## La5Ru2Bi (space group I4/mcm)
DFT (r2SCAN) results
mean La Bader volume: 27.2 Å^3
mean Ru Bader volume: 30.4 Å^3
mean Bi Bader volume: 45.6 Å^3

## C14H19NO5 (space group P1)
r2SCAN+rVV10 results
mean C Bader volume: 8.4 Å^3
mean H Bader volume: 6.2 Å^3
mean O Bader volume: 15.4 Å^3
mean N Bader volume: 10.6 Å^3

## Hf2CoRhAs2 (space group Pm)
DFT (r2SCAN) results
mean Bader charge on hafnium atoms: 1.69 e
mean Bader charge on cobalt atoms: -0.72 e
mean Bader charge on rhodium atoms: -1.07 e
mean Bader charge on arsenic atoms: -0.80 e

## Ti3Cu4Si6 (space group I4/mmm)
DFT (r2SCAN) results
bulk elastic modulus: 144 GPa

## InCrBr3 (space group P21/c)
r2SCAN+U+rVV10 results
46 component of the elastic stiffness tensor in Voigt notation: 2.3 GPa

## GdHO (space group F-43m)
DFT (r2SCAN) results
11 component of the elastic stiffness tensor in Voigt notation: 229 GPa
12 component of the elastic stiffness tensor in Voigt notation: 77.1 GPa
44 component of the elastic stiffness tensor in Voigt notation: 73.3 GPa

## BaBiCuSe3 (space group P2_1/m)
r2SCAN+rVV10 results
E above hull: 14 meV atom⁻¹
E_coh: 3.87 eV atom⁻¹
density: 6.46 g/cm^3
formation energy E_f calculated with spin–orbit coupling (SOC): -0.985 eV atom⁻¹

## Bi3Cu2Sb3O14 (space group R-3m)
DFT (r2SCAN) results
density of states at the Fermi level with spin-orbit coupling: 0.10 per eV per atom

## Y3RuIn (space group Fmmm)
DFT (r2SCAN) results
DOS at E_F: 0.49 per eV per atom

## Ca2YFe3Sn2O12 (space group P1), Mössbauer hyperfine parameters of 119Sn
DFT (r2SCAN) results
site-averaged isomer shift δ_IS (CaSnO3 or SnO2 reference): 0.19 mm/s

## K2Sc2NpO6 (space group C2/m)
DFT (r2SCAN) results
formation energy from the elements: -3.1 eV atom⁻¹

## Ca2VO4Cl (space group Pbcm)
DFT (r2SCAN) results
band gap pressure coefficient: 3.5 meV/GPa
calculated volumetric deformation potential of the energy gap: -0.22 eV
calculated direct-gap volume deformation potential a_V: 0.05 eV
bulk modulus: 62.8 GPa